Compound; Space group; Case; Functional; net magnetization [μB/atom]
Na₂MnSnSTe₃; Cm; -; vdW-DF; 0.53
MnFe7; Fm-3m; on the lattice of MnNi7; r²SCAN+rVV10; 2.73